Calculated properties

At the PET-OMAD-S (machine-learned potential) level, ζ-Fe2N-type CV2 (+2% uniaxial strain along [100], other dimensions held) shows an elastic strain energy of 4.781 meV atom⁻¹ and a uniaxial tensile stress (negative in compression) of 7.058 GPa.

According to PBEsol, La3NbO7 (space group Cmcm, orthorhombic) (+1.2% shear strain between [001] and [100]) has an elastic strain energy of 0.607 meV atom⁻¹ and a shear stress component of 1.099 GPa.

At the r²SCAN level, Na4K2I5Cl (space group C2/m, monoclinic) (+2.4% shear strain between [010] and [001]) (remark: doubtful: the cell may not be fully relaxed) shows an elastic strain energy of 0.510 meV atom⁻¹.

At the MACE-MPA-0 (machine-learned potential) level, Rh5Co (space group P4/mmm) (-3% uniaxial strain along [001]) shows an elastic strain energy of 10.04 meV atom⁻¹ and a uniaxial tensile stress (negative in compression) of -7.566 GPa.

According to PBEsol, Mg2AlBiO6 (space group R3, rhombohedral) (+1.6% biaxial strain in the (0001) plane) has an elastic strain energy of 5.260 meV atom⁻¹ and an average of the two in-plane principal stresses (tension taken as positive) of 5.227 GPa.

At the CHGNet 0.3.0 (machine-learned potential) level, NaAgCdSeS (space group P3m1, trigonal) (+1.5% uniaxial strain along [1-100]) shows an elastic strain energy of 0.010 meV atom⁻¹ and a uniaxial tensile stress (negative in compression) of 0.106 GPa.

At the r²SCAN level, BaCrO4 (space group I41/a, tetragonal) (-0.5% uniaxial strain along [100]) shows an elastic strain energy of 0.071 meV atom⁻¹ and a uniaxial tensile stress (negative in compression) of -0.138 GPa.

At the r²SCAN level, Ge3SeTe2 (space group Pmmn, orthorhombic) (+2% biaxial strain in the (100) plane) shows an elastic strain energy of 2.816 meV atom⁻¹ and an average of the two in-plane principal stresses (tension taken as positive) of 0.929 GPa.

According to PBEsol, hanawaltite (Hg7O3Cl2) (+2% biaxial strain in the (001) plane) has an elastic strain energy of 3.582 meV atom⁻¹ and an average of the two in-plane principal stresses (tension taken as positive) of 1.330 GPa.

According to PBEsol, A15 V3Co (+3% uniaxial strain along [110]) has an elastic strain energy of 9.215 meV atom⁻¹ and a uniaxial tensile stress (negative in compression) of 8.083 GPa.

At the PET-MAD-S 1.6 (machine-learned potential) level, SC16 GaAs (-4.5% uniaxial strain along [111], other dimensions held) shows an elastic strain energy of 18.39 meV atom⁻¹ and a uniaxial tensile stress (negative in compression) of -6.423 GPa.

At the OFR2 level, InGaAs2 (space group P3m1) (+2.4% biaxial strain in the (10-10) plane) shows an elastic strain energy of 10.62 meV atom⁻¹ and an average of the two in-plane principal stresses (tension taken as positive) of 2.874 GPa.

At the SevenNet-0 (machine-learned potential) level, orthorhombic LaLuO3 (-2.4% biaxial strain in the (100) plane) shows an elastic strain energy of 12.13 meV atom⁻¹ and an average of the two in-plane principal stresses (tension taken as positive) of -5.582 GPa.

According to r²SCAN, InGaPSb (space group P2221) (+3% biaxial strain in the (001) plane, other dimensions held) has an elastic strain energy of 17.89 meV atom⁻¹ and an average of the two in-plane principal stresses (tension taken as positive) of 3.402 GPa.

At the GFN1-xTB (tight binding) level, ramsdellite-type TiO2 (+2.4% uniaxial strain along [001]) shows an elastic strain energy of 1.763 meV atom⁻¹ and a uniaxial tensile stress (negative in compression) of 2.385 GPa.

According to PBEsol, BaAgBi (space group P63/mmc) (-3% biaxial strain in the (11-20) plane) has an elastic strain energy of 14.46 meV atom⁻¹ and an average of the two in-plane principal stresses (tension taken as positive) of -2.498 GPa.

At the r2SCAN+D3(BJ) level, Sn2S3Se (space group C2/m, monoclinic) (+1% biaxial strain in the (001) plane) shows an elastic strain energy of 1.152 meV atom⁻¹ and an average of the two in-plane principal stresses (tension taken as positive) of 0.812 GPa.

According to EAM (force field), Pd2Co3Ni2 (space group R3m, rhombohedral) (-3% biaxial strain in the (11-20) plane, other dimensions held) has an elastic strain energy of 29.57 meV atom⁻¹ and an average of the two in-plane principal stresses (tension taken as positive) of -14.01 GPa.

According to GFN1-xTB (tight binding), Bi8Te3 (space group R-3m, rhombohedral) (-2% uniaxial strain along [0001]) has an elastic strain energy of 1.373 meV atom⁻¹ and a uniaxial tensile stress (negative in compression) of -0.668 GPa.

According to PET-OMat-S (machine-learned potential), Gd2CoAl4Si2 (space group I4/mmm) (+1.5% shear strain between [110] and [001]) has an elastic strain energy of 0.664 meV atom⁻¹ and a shear stress component of 0.775 GPa.

According to PBEsol, Co3GeSi (space group Cmcm, orthorhombic) (-2.4% biaxial strain in the (001) plane) (remark: doubtful) has an elastic strain energy of 14.70 meV atom⁻¹.

According to r2SCAN+D3(BJ), TiMo2S6 (space group Cm, monoclinic) (-2% biaxial strain in the (100) plane) has an elastic strain energy of 6.877 meV atom⁻¹ and an average of the two in-plane principal stresses (tension taken as positive) of -3.046 GPa.

According to r²SCAN, Fe3B (space group Pnma, orthorhombic) (+2% biaxial strain in the (010) plane, other dimensions held) (remark: doubtful) has an elastic strain energy of 10.63 meV atom⁻¹ and an average of the two in-plane principal stresses (tension taken as positive) of 8.461 GPa.

According to SCAN, Ga3AlPAs3 (space group Pmm2) (-3% uniaxial strain along [100]) has an elastic strain energy of 8.405 meV atom⁻¹ and a uniaxial tensile stress (negative in compression) of -4.158 GPa.

At the PET-OMat-S (machine-learned potential) level, ScRh4In3 (space group R-3m, rhombohedral) (+2.25% shear strain between [1-100] and [0001]) shows an elastic strain energy of 1.289 meV atom⁻¹ and a shear stress component of 1.119 GPa.

At the PET-OMat-S (machine-learned potential) level, Hf2Ni2Au (space group P4/mbm, tetragonal) (-1% biaxial strain in the (100) plane) shows an elastic strain energy of 2.387 meV atom⁻¹ and an average of the two in-plane principal stresses (tension taken as positive) of -2.413 GPa.

According to MACE-MPA-0 (machine-learned potential), SnO2 (space group I4/m, tetragonal) (+3.38% shear strain between [100] and [001]) has an elastic strain energy of 2.790 meV atom⁻¹ and a shear stress component of 1.695 GPa.

According to PBEsol, Ga7AlAs2Sb6 (space group Pm, monoclinic) (+0.8% biaxial strain in the (001) plane) has an elastic strain energy of 0.800 meV atom⁻¹ and an average of the two in-plane principal stresses (tension taken as positive) of 0.613 GPa.

At the SevenNet-l3i5 (machine-learned potential) level, ullmannite-type IrBiSe (+1.6% uniaxial strain along [111], other dimensions held) shows an elastic strain energy of 2.703 meV atom⁻¹ and a uniaxial tensile stress (negative in compression) of 2.465 GPa.

At the PET-MAD-S 1.6+D3(BJ) (machine-learned potential) level, C4H10N2O4 (space group Pccn) (-2% biaxial strain in the (010) plane) shows an elastic strain energy of 0.632 meV atom⁻¹ and an average of the two in-plane principal stresses (tension taken as positive) of -0.628 GPa.

At the PBEsol level, Sc6Ru4FeCo (space group P4/mmm, tetragonal) (+3% uniaxial strain along [100], other dimensions held) (remark: doubtful) shows an elastic strain energy of 9.551 meV atom⁻¹.

According to MACE-MPA-0 (machine-learned potential), CuAl2O4 (space group Fd-3m, cubic) (+1% uniaxial strain along [111]) has an elastic strain energy of 0.731 meV atom⁻¹ and a uniaxial tensile stress (negative in compression) of 2.412 GPa.